DFT results

Compound, Space group, Case, Functional, Lowest zone-center optical phonon frequency (negative if imaginary) [cm^-1]
Cu2InMg3, "P4/mmm, No. 123", +0.75% biaxial strain in the (001) plane, r²SCAN, 60.55